Simulation summary

- WPd5Cu4 in P4/mmm, neutral W vacancy, 40-atom cell: r²SCAN+SOC D(E) averaged from about 0.4 eV below to about 0.4 eV above E_F 0.680 states/eV per atom
- Ca₃NTe in Pm3̄m, #221, neutral tellurium vacancy, 40 atoms per supercell: r²SCAN-L D(E) averaged from about 0.4 eV below to about 0.4 eV above E_F 0.407 states/eV per atom
- VTaMo₂O₁₀ in P4mm, #99, tungsten replacing molybdenum, 1 out of 4: r²SCAN+D3(BJ)-ATM (remark: doubtful: the cells may differ in a second way, such as a distortion that only some of them made, so their differences needn't come from the stated change) D(E) averaged from about 0.4 eV below to about 0.4 eV above E_F 0.208 states/eV per atom, spin polarization P close to the Fermi level 16.39 %, net μ_spin per cell 2.922 μB, largest on-site spin moment 0.796 μB
- Ti3Mo2Al in P4/mmm, neutral Ti-on-Mo antisite, 24-atom cell: r2SCAN D(E) averaged from about 0.4 eV below to about 0.4 eV above E_F 0.938 states/eV per atom
- PtSbSe in P3m1, #156, molybdenum replacing antimony, 1 out of 9: HSE06 D(E) averaged from about 0.4 eV below to about 0.4 eV above E_F 0.296 states/eV per atom
- FeCoPt2 in I4/mmm: r2SCAN D(E) averaged from about 0.4 eV below to about 0.4 eV above E_F 0.483 states/eV per atom, spin polarization P close to the Fermi level -39.81 %, largest on-site spin moment 3.373 μB
- HfCoIn₅ in P4/mmm, #123, cadmium replacing indium (12-fold site), 1 out of 20: r2SCAN D(E) averaged from about 0.4 eV below to about 0.4 eV above E_F 0.414 states/eV per atom
- CaCu6Si2 in P4/mmm, neutral Si-on-Cu antisite (6-fold site), 36-atom cell: HSE06 D(E) averaged from about 0.4 eV below to about 0.4 eV above E_F 0.233 states/eV per atom
- Ti2NbSn in P4/mmm, Mo substituting for Ti, 1 in 16: r2SCAN D(E) averaged from about 0.4 eV below to about 0.4 eV above E_F 0.765 states/eV per atom
- FeAl₆ in Cmcm, #63, zinc replacing aluminum (site 2 of 3), 1 out of 24: r²SCAN+rVV10+SOC D(E) averaged from about 0.4 eV below to about 0.4 eV above E_F 0.296 states/eV per atom
- Nb₂MoRu₄Ag in P4/mmm, #123, neutral silver vacancy, 32 atoms per supercell: r²SCAN+SOC D(E) averaged from about 0.4 eV below to about 0.4 eV above E_F 0.699 states/eV per atom
- MoNi14Ge in P4/mmm: r2SCAN D(E) averaged from about 0.4 eV below to about 0.4 eV above E_F 1.011 states/eV per atom, spin polarization P close to the Fermi level -54.20 %, largest on-site spin moment 0.899 μB
- LaRuPd₂Al₄ in R3̄m, #166: rMS-RPBEl D(E) averaged from about 0.4 eV below to about 0.4 eV above E_F 0.410 states/eV per atom
- Sc₅Ga₂Si in Fmmm, #69, neutral scandium vacancy (11-fold site), 32 atoms per supercell: r2SCAN D(E) averaged from about 0.4 eV below to about 0.4 eV above E_F 0.853 states/eV per atom
- RuCoCuAl in F4̄3m, #216, nickel replacing ruthenium, 1 out of 8: r2SCAN D(E) averaged from about 0.4 eV below to about 0.4 eV above E_F 0.846 states/eV per atom, spin polarization P close to the Fermi level -58.85 %, net μ_spin per cell 14.49 μB, largest on-site spin moment 1.607 μB
- Ta₃MoS₇Se in R3m, #160, neutral selenium-on-tantalum antisite (site 3 of 3), 36 atoms per supercell: rVV10 D(E) averaged from about 0.4 eV below to about 0.4 eV above E_F 0.388 states/eV per atom
- Ba₂Ag₃ZnAl₄ in P4̄m2, #115, neutral zinc-on-aluminum antisite (site 3 of 3), 30 atoms per supercell: HSE12s D(E) averaged from about 0.4 eV below to about 0.4 eV above E_F 0.465 states/eV per atom
- HfVAl2 in P4/mmm, neutral V vacancy, 32-atom cell: SG4 D(E) averaged from about 0.4 eV below to about 0.4 eV above E_F 0.788 states/eV per atom
- Mg₄Pd₅Au₄ in P1̄, #2, indium replacing palladium (next to 3 Au, 5 Mg and 4 Pd), 1 out of 10: PBEsol D(E) averaged from about 0.4 eV below to about 0.4 eV above E_F 0.324 states/eV per atom
- Ti₂ZnN MAX phase, silicon replacing zinc, 25% Si doping: HSEsol D(E) averaged from about 0.4 eV below to about 0.4 eV above E_F 0.349 states/eV per atom
- VBr₂I in Cmcm, #63: r²SCAN+D3(BJ) D(E) averaged from about 0.4 eV below to about 0.4 eV above E_F 0.403 states/eV per atom, spin polarization P close to the Fermi level 98.81 %, largest on-site spin moment 1.953 μB
- Se in Pm-3m, P substituting for Se, 1 in 32: LDA D(E) averaged from about 0.4 eV below to about 0.4 eV above E_F 0.513 states/eV per atom
- Ti₂GaC MAX phase in P6₃/mmc, #194: HISS D(E) averaged from about 0.4 eV below to about 0.4 eV above E_F 0.247 states/eV per atom
- TaWGe in P31m, #157, molybdenum replacing tantalum, 1 out of 9: r2SCAN D(E) averaged from about 0.4 eV below to about 0.4 eV above E_F 0.350 states/eV per atom
- HfIrGe in Pnma: r2SCAN D(E) averaged from about 0.4 eV below to about 0.4 eV above E_F 0.507 states/eV per atom
- Y₂Ni₄Ge₃Si in P4̄m2, #115: PBEsol D(E) averaged from about 0.4 eV below to about 0.4 eV above E_F 0.543 states/eV per atom
- ZrIrPdAl in F4̄3m, #216, titanium replacing zirconium, 1 out of 8: mBEEF D(E) averaged from about 0.4 eV below to about 0.4 eV above E_F 0.536 states/eV per atom
- Co2N in Pbcn, neutral Co vacancy, 24-atom cell: PBEsol D(E) averaged from about 0.4 eV below to about 0.4 eV above E_F 0.935 states/eV per atom
- CaTi₄O₈ in R3̄m, #166, nitrogen replacing oxygen (site 2 of 2), 12.5% N doping: MS-B86bl D(E) averaged from about 0.4 eV below to about 0.4 eV above E_F 0.392 states/eV per atom
- Sc₄Ge₂O in I4/mmm, #139: mBEEF D(E) averaged from about 0.4 eV below to about 0.4 eV above E_F 0.735 states/eV per atom
- Ca₂Zn₄In₃Ga in P4̄m2, #115, neutral gallium-on-indium antisite (5-fold site), 30 atoms per supercell: PBEsol D(E) averaged from about 0.4 eV below to about 0.4 eV above E_F 0.355 states/eV per atom
- Pt₂Al₃ in P3̄m1, #164, zirconium replacing platinum, 1 out of 18: AM05 D(E) averaged from about 0.4 eV below to about 0.4 eV above E_F 0.266 states/eV per atom